V(110) on HfO2(110) (polar orthorhombic hafnia structure) by r2SCAN+rVV10 (remark: this method failed a lab check: a work of adhesion's change between two substrates) → work of separation 2.50 J/m², work of adhesion (at most twice the metal's surface energy) 2.50 J/m², contact angle 98.4 degrees